Simulation summary

MS-PBEl predicts that a neutral phosphorus-site vacancy (VP) in radium cadmium phosphide (RaCd2P2) in I4/mmm (supercell size: 25 atoms) (remark: doubtful: the moment doesn't fit the electron count, so bands are partly filled on this k-mesh) has a net spin magnetisation per cell of 0.852 μ_B and a largest single-site spin moment (m_max) of 0.029 μ_B.

HSE06 predicts that rhombohedral N3Na(10-10) surface (film thickness 5.3 Å) has a calculated band gap of 2.9 eV.

HSE06 gives a (110) film of Pd2Au8Ag (about 8 Å thick (on the ordered crystal's own axes), with Ni for the outermost Au) a calculated band gap of 0.0 eV.

rev-vdW-DF2 gives intermetallic VMo4(010) surface in C2/m (film thickness 4.4 Å) a DOS within ~0.2 eV of EF of 1.214 states/eV per atom.

PBEsol predicts that a neutral copper interstitial defect (Cu_i) in Al2NP in P-4m2 (32-site supercell, all Δμ = 0 relative to the elemental phases) has an E_form of 1.0 eV.

r2SCAN-L gives Ge substituting for Al in NbWAlC in P-3m1 (1 in 8) a DOS within ~0.4 eV of EF of 0.454 states/eV per atom.

PBEsol predicts that Ge2H3In3SnSr3 in R3 has a ΔEf of -0.4 eV per atom.

r2SCAN gives Zn substituting for Ga (site 2 of 4) in InGa2AsSb2 in P3m1 (1 in 12) an a-axis length of 4.294 Å, a unit-cell edge length c of 21.53 Å, a mean dopant-site bond length (CN = 4) of 2.617 Å and a change in average atomic volume of -0.508 %.